First-principles data

Si2GeC3 (space group Cm), +1.6% biaxial strain in the (100) plane by PET-MAD-S 1.6 (machine-learned potential) -> strain energy 9.227 meV atom⁻¹, average in-plane stress (tensile positive) 8.181 GPa
rhombohedral CdMgO₄Zn₂ (space group R3m), -1% uniaxial strain along [0001] by PBEsol -> strain energy 0.764 meV atom⁻¹, uniaxial tensile stress (negative in compression) -1.615 GPa
orthorhombic Fe₄GeP₃Sr₂ (space group Amm2), +1.5% shear strain between [100] and [010] by PET-OMat-S (machine-learned potential) -> strain energy 0.853 meV atom⁻¹, τ 1.118 GPa
NiO (space group Fm-3m), +0.8% biaxial strain in the (001) plane by rigid-ion Morse (force field) (remark: not the ground state) -> strain energy 1.355 meV atom⁻¹, average in-plane stress (tensile positive) 2.884 GPa
rhombohedral CoNi₂RuSi₈ (space group R3̄m), -3% uniaxial strain along [1-100] by GFN1-xTB (tight binding) -> strain energy 3.223 meV atom⁻¹, uniaxial tensile stress (negative in compression) -2.367 GPa
orthorhombic Ge₄HfTi₄Zr₃ (space group Amm2), -1.2% biaxial strain in the (010) plane by PET-OMat-S (machine-learned potential) -> strain energy 4.838 meV atom⁻¹, average in-plane stress (tensile positive) -3.636 GPa
tetragonal As₂Cd (space group I4₁22), +2% biaxial strain in the (110) plane, other dimensions held by SevenNet-l3i5+D3(BJ) (machine-learned potential) -> strain energy 5.850 meV atom⁻¹, average in-plane stress (tensile positive) 1.764 GPa
monoclinic In₂MgSe₂Te₂ (space group C2), -1.2% biaxial strain in the (001) plane by SevenNet-0 (machine-learned potential) -> strain energy 1.578 meV atom⁻¹, average in-plane stress (tensile positive) -0.634 GPa
Ba2Ge2AsP3 (space group C2), -1.6% uniaxial strain along [001] by r2SCAN -> strain energy 1.681 meV atom⁻¹, uniaxial tensile stress (negative in compression) -1.232 GPa
Ge2SeTe (space group Cm), +1.5% biaxial strain in the (001) plane by PBEsol -> strain energy 2.375 meV atom⁻¹, average in-plane stress (tensile positive) 1.108 GPa
hexagonal Fe₆Ge₆Mn (space group P6/mmm), -1% uniaxial strain along [11-20] by SevenNet-l3i5 (machine-learned potential) -> strain energy 0.672 meV atom⁻¹, uniaxial tensile stress (negative in compression) -1.605 GPa
body-centered cubic V, +2.25% uniaxial strain along [111] by MEAM (force field) -> strain energy 2.757 meV atom⁻¹, uniaxial tensile stress (negative in compression) 2.882 GPa
trigonal Al₂As₃Ga₄Sb₃ (space group P3m1), +3% biaxial strain in the (0001) plane, other dimensions held by PBEsol -> strain energy 18.94 meV atom⁻¹, average in-plane stress (tensile positive) 3.755 GPa
hexagonal Cl₂CsHgNO₃ (space group P6₃/mmc), +1% biaxial strain in the (10-10) plane by r2SCAN -> strain energy 0.089 meV atom⁻¹, average in-plane stress (tensile positive) 0.234 GPa
orthorhombic BrCl₂Li₂Rb (space group Immm), -0.8% uniaxial strain along [010] by LDA -> strain energy 0.172 meV atom⁻¹, uniaxial tensile stress (negative in compression) -0.271 GPa
In2Te3 (space group Cmc21), +1% biaxial strain in the (001) plane, other dimensions held by rev-vdW-DF2 -> strain energy 1.230 meV atom⁻¹, average in-plane stress (tensile positive) 0.570 GPa
Na2SiMoN4 (space group I-4), +4.5% biaxial strain in the (001) plane by PET-OMAD-S+D3(BJ) (machine-learned potential) -> strain energy 18.83 meV atom⁻¹, average in-plane stress (tensile positive) 4.897 GPa
rhombohedral HgS₃TeZn₃ (space group R3m), +0.8% biaxial strain in the (0001) plane by Stillinger-Weber (force field) -> strain energy 1.039 meV atom⁻¹, average in-plane stress (tensile positive) 0.948 GPa
monoclinic Ge₃Si (space group P2₁/m), +2% biaxial strain in the (001) plane by r2SCAN -> strain energy 9.751 meV atom⁻¹, average in-plane stress (tensile positive) 3.568 GPa
orthorhombic O₆Si₂Sn (space group C222), +2.4% biaxial strain in the (001) plane, other dimensions held by r2SCAN -> strain energy 11.03 meV atom⁻¹, average in-plane stress (tensile positive) 4.848 GPa
monoclinic PSi₂Te₃Y₆ (space group C2/m), +3% biaxial strain in the (001) plane, other dimensions held by PET-OMat-S (machine-learned potential) -> strain energy 20.86 meV atom⁻¹, average in-plane stress (tensile positive) 3.879 GPa
wurtzite CdO, +2% uniaxial strain along [11-20] by LDA -> strain energy 0.765 meV atom⁻¹, uniaxial tensile stress (negative in compression) 0.796 GPa
rhombohedral B₂O₆PtSr (space group R3̄), -3.6% biaxial strain in the (0001) plane by HSE06 (remark: doubtful: two programs disagree under PBEsol) -> strain energy 23.83 meV atom⁻¹
Rh3Pb2S2 (space group R-3m), +1.6% biaxial strain in the (0001) plane by PET-OMAD-S (machine-learned potential) -> strain energy 5.379 meV atom⁻¹, average in-plane stress (tensile positive) 2.798 GPa